crystal & space group & case & theory & remark & result \\
\hline
NiAl4 & I4/m & +1.2% biaxial strain in the (001) plane & DFT (PBEsol) & - & volume 14.5 A^3/atom \\
selenium (Se) & R-3 & pressure: 1.5 GPa & rev-vdW-DF2 & doubtful & conduction-band effective mass 0.20 m_0 \\
Co$_{7}$Ti & Fm-3m & - & SevenNet-0 (machine-learned potential) & - & longitudinal acoustic velocity (polycrystalline average) 5.428 km/s; transverse wave speed c$_{T}$ in a polycrystalline solid 2.741 km/s; θ$_{D}$ from the mean sound velocity 408.0 K \\
IrPtNi4Al6 & I4mm & - & DFT (r2SCAN) & - & ΔE$_{f}$ -0.78 eV per atom \\